Simulation summary

The reaction Ru(chd)(CO)2* + H2 → RuH(CO)2(chd·H)* on hydroxylated monoclinic ZrO2(-111), with 4.5 bridging OH per nm², carrying the product of Ru(chd)(CO)3 → Ru(chd)(CO)2* + CO (1.33 nm² cell) was studied in r2SCAN+rVV10 (remark: other bonds change too; the path runs on past a lower product; the reference surface relaxed to a lower form), where its d_H-C (new bond, product state) equals 1.18 Å and its d_Ru-H (new bond, product state) equals 1.58 Å. Within r2SCAN+rVV10, the reaction N-H* + Mo(PhEt)2 → N-Mo(PhEt)(PhEt·H)* (Mo(PhEt)2 = bis(ethylbenzene)molybdenum) on a-Si₂N₂O (NH₂: 1.7 nm⁻², OH: 3.4 nm⁻², NH: 3.4 nm⁻²) (1.18 nm² cell) (remark: its edge-sharing tetrahedra may be unusually reactive; one patch of a glass that a learned potential made; the slab has a lower form) is found to have a d_H-C (new bond, product state) of 1.26 Å and a d_Mo-N (new bond, product state) of 2.24 Å.